Calculated properties

r²SCAN run on orthorhombic LaCoSi3 (No. 42) finished: mean density of states in a window of roughly ±0.4 eV centred on EF = 0.342 states/eV per atom, max. Γ phonon freq. (computed cell) = 361.3 cm⁻¹
r²SCAN run on orthorhombic ZrTaMn2 (No. 65) finished: mean density of states in a window of roughly ±0.4 eV centred on EF = 0.729 states/eV per atom, spin polarization ratio near the Fermi energy = -50.92 %, max. Γ phonon freq. (computed cell) = 273.2 cm⁻¹, maximum atom-resolved spin moment = 0.555 μB
r2SCAN+rVV10+SOC run on orthorhombic Ca2La2Ir3RuSn4 (No. 42) finished: mean density of states in a window of roughly ±0.4 eV centred on EF = 0.540 states/eV per atom, formation energy referenced to the P4mm phases of CaLaRu2Sn2 and CaLaIr2Sn2 = -4.750 meV atom⁻¹
vdW-DF3-opt1 run on cubic Zn3CuO4 (No. 221) finished: mean density of states in a window of roughly ±0.4 eV centred on EF = 0.184 states/eV per atom
HSE06 run on tetragonal YHfRuIr (No. 139) finished: mean density of states in a window of roughly ±0.4 eV centred on EF = 0.278 states/eV per atom, polycrystalline shear modulus in the Voigt-Reuss-Hill approximation = 81.95 GPa, Young's modulus E in the Hill approximation = 211.8 GPa, max. Γ phonon freq. (computed cell) = 230.8 cm⁻¹, formation energy referenced to the P4/mmm phases of YHfIr2 and YHfRu2 = -47.02 meV atom⁻¹, Poisson's ratio (Voigt–Reuss–Hill average) = 0.292
r²SCAN run on monoclinic Ni2AuZn (No. 12) finished: mean density of states in a window of roughly ±0.4 eV centred on EF = 0.726 states/eV per atom, spin polarization ratio near the Fermi energy = -56.88 %, maximum atom-resolved spin moment = 0.393 μB
PBEsol run on hexagonal Ti3AgN2 (No. 194) (remark: doubtful: the average over energy may be far from the value at the Fermi level itself, and can even change the other way) finished: mean density of states in a window of roughly ±0.4 eV centred on EF = 0.609 states/eV per atom
r2SCAN+D3(BJ) run on trigonal TaWMo2S8 (No. 156), +0.5% isotropic strain within the (0001) plane finished: mean density of states in a window of roughly ±0.4 eV centred on EF = 0.177 states/eV per atom, energy difference ΔE with respect to the unstrained lattice = 0.784 meV atom⁻¹, average in-plane normal stress (+ tensile, − compressive) = 1.436 GPa
HSE06 run on tetragonal Mg3NiPd2 (No. 123) finished: mean density of states in a window of roughly ±0.4 eV centred on EF = 0.263 states/eV per atom
LDA run on CaCu2Si2N (Fmmm) finished: mean density of states in a window of roughly ±0.4 eV centred on EF = 0.279 states/eV per atom
HSE12 run on hexagonal CoCu (No. 194) finished: mean density of states in a window of roughly ±0.4 eV centred on EF = 0.334 states/eV per atom, spin polarization ratio near the Fermi energy = -35.81 %, maximum atom-resolved spin moment = 2.177 μB
SCAN run on tetragonal Rh3P2 (No. 115) finished: mean density of states in a window of roughly ±0.4 eV centred on EF = 0.519 states/eV per atom
WC run on monoclinic Hf4NbMoC6 (No. 12) finished: mean density of states in a window of roughly ±0.4 eV centred on EF = 0.269 states/eV per atom
r²SCAN run on orthorhombic SrMgAuSi2 (No. 22) finished: mean density of states in a window of roughly ±0.4 eV centred on EF = 0.223 states/eV per atom
SOGGA run on PtSi2 (Fm-3m) finished: mean density of states in a window of roughly ±0.4 eV centred on EF = 0.314 states/eV per atom, max. Γ phonon freq. (computed cell) = 418.0 cm⁻¹
r²SCAN run on monoclinic Y2SbTe (No. 12) finished: mean density of states in a window of roughly ±0.4 eV centred on EF = 0.402 states/eV per atom
PBEsol run on PtCu3 (Pm-3m) finished: mean density of states in a window of roughly ±0.4 eV centred on EF = 0.486 states/eV per atom, max. Γ phonon freq. (computed cell) = 254.9 cm⁻¹
r2SCAN-L run on FeCoSnSi3 (C2) finished: mean density of states in a window of roughly ±0.4 eV centred on EF = 0.613 states/eV per atom
r2SCAN+SOC run on tetragonal Sr2Ca2Ru4SiGe3 (No. 107) finished: mean density of states in a window of roughly ±0.4 eV centred on EF = 0.394 states/eV per atom
vdW-DF3-opt2 run on rhombohedral Ba3Se (No. 166) finished: mean density of states in a window of roughly ±0.4 eV centred on EF = 1.314 states/eV per atom
HISS run on tetragonal Sr2Ir2GaSi (No. 99) finished: mean density of states in a window of roughly ±0.4 eV centred on EF = 0.408 states/eV per atom
r²SCAN run on orthorhombic Mg2CdTi3Ru3Ir3 (No. 44) finished: mean density of states in a window of roughly ±0.4 eV centred on EF = 0.676 states/eV per atom, max. Γ phonon freq. (computed cell) = 345.5 cm⁻¹, formation energy referenced to the F-43m phases of MgTiRuIr and CdTiRuIr = -2.398 meV atom⁻¹
PBEsol run on orthorhombic BaMg2Ge2 (No. 69) finished: mean density of states in a window of roughly ±0.4 eV centred on EF = 0.361 states/eV per atom
HISS run on MgPtIn (F-43m) finished: mean density of states in a window of roughly ±0.4 eV centred on EF = 0.362 states/eV per atom